amorphous InGaZnO4, Ga atom (bonded to 5 O; to 6 O without the defect; 2.36 Å from the defect) at an O vacancy (charge 0; the missing O was bonded to 2 In and 2 Ga; nearest metals In at 1.6 Å, Ga at 2.0 Å, Ga at 2.4 Å, In at 2.6 Å and Zn at 2.9 Å)
functional: r²SCAN
remark: not checked against measurements; a learned potential made the glass; with the core hole its sign may differ
initial-state Ga 1s binding energy relative to the average for gallium in the defect-free film: 0.28 eV
change in the atom's initial-state Ga 1s binding energy on introducing the defect: 0.34 eV

amorphous Ga2O3, Ga atom (bonded to 5 O; 3.34 Å from the defect) at interstitial H (charge -1; as a hydroxyl; nearest metals Ga at 2.4 Å, Ga at 2.4 Å, Ga at 2.8 Å, Ga at 3.0 Å and Ga at 3.3 Å)
functional: r²SCAN
remark: not checked against measurements; a learned potential made the glass; metals trap two of the electrons, and in HSE06 such forms are almost never as stable as charge +1; includes a lasting rearrangement of the glass; without the cell's charged background, about 0.2 eV higher per unit of positive charge; with the core hole its sign may differ
initial-state Ga 1s binding energy relative to the average for gallium in the defect-free film: -0.13 eV
change in the atom's initial-state Ga 1s binding energy on introducing the defect: 0.06 eV